## palladium silicide (Pd2Si) (space group P-62m), self-supporting film (orientation (0001), thickness 0.19 nm), 1 atomic layer, both faces Pd/Si-terminated and cut 1.75 Å above the next Pd/Si layer, 300 K, current along [1-100]
RPBE on rescaled r²SCAN geometries results
remark: not checked against measurements
Sharvin conductance per width GSh/W at a Fermi-level offset of -0.2 eV: 2.29 G₀/nm
Sharvin conductance per width GSh/W at a Fermi-level offset of -0.1 eV: 2.54 G₀/nm
Sharvin conductance per width GSh/W at a Fermi-level offset of +0.1 eV: 3.49 G₀/nm
Sharvin conductance per width GSh/W at a Fermi-level offset of +0.2 eV: 3.83 G₀/nm